| Formula | Space group | System | Functional | Result | measured |
|---|---|---|---|---|---|
| rhombohedral Ti3Mo3AgCu | R3 | - | HSE12 | density of states within about 0.2 eV of the Fermi energy 0.679 states/eV per atom | - |
| Ba2CuO3 | Immm | -0.75% biaxial strain in the (001) plane | OFR2 | density of states within about 0.2 eV of the Fermi energy 0.117 states/eV per atom | - |
| Zr2Co2Ag | Immm | - | AM05 | density of states within about 0.2 eV of the Fermi energy 0.915 states/eV per atom; spin polarization near the Fermi level -3.75 %; maximum spin magnetic moment on a single atom 0.266 Bohr magnetons | - |
| Ag | Fm-3m | +0.8% uniaxial strain along [111] | DFT-PBEsol | density of states within about 0.2 eV of the Fermi energy 0.263 states/eV per atom; Fermi velocity averaged over the Fermi surface 14.17 10⁵ m/s; Drude ħω_p (rms average over x, y and z) 9.172 eV; ab-plane unscreened plasma frequency 9.183 eV; Drude plasma frequency for light polarized along c 9.151 eV; directionally averaged resistivity–mean free path product 8.407 10⁻¹⁶ Ω m² | unstrained Ag (Fm-3m): plasma energy 9.2 eV (optical constants), plasma energy 9.1 eV (300 K, infrared Drude fit) |